flat, uncovered fcc-Al(100) surface without adsorbates, in-plane cell area 128 Å² | r2SCAN meta-GGA (remark: not checked against measurements) | fraction of reflected electrons that keep their in-plane wavevector 1 | fraction of electrons reflected into another band 0.00